Simulation summary

Q: What does RPBE give for a Si dangling bond (backed by two Si and one O) near the interface of HfO2/SiO2 on Si(001) (0.6 Å into the Si from interface 1, the upper (001) face of Si against SiO2, total charge 0, reaction: Si• + H2S → Si-SH + H) (remark: one path at one site in one model; the released atom ends up bonded, not free; not checked against measurements)?
A: The relative energy of the initial state (zero: separated neutral dangling bond and H2S gas molecule) is 1.72 eV and the final-state energy relative to the isolated neutral dangling bond and gas-phase H2S is 0.75 eV.